DFT results

According to SevenNet-0 (machine-learned potential), YAgAl4Ge2 in R-3m has a volume of 20.3 Å³/atom.